Simulation summary

With PBE, we obtain for alpha-cristobalite-like carbon dioxide(001) (film thickness 4.2 Å) a mean nearest-neighbour (NN) spacing of 1.297 Å, a slab thickness between the outermost nuclei of 4.487 Å and a shortest interatomic distance of 1.185 Å.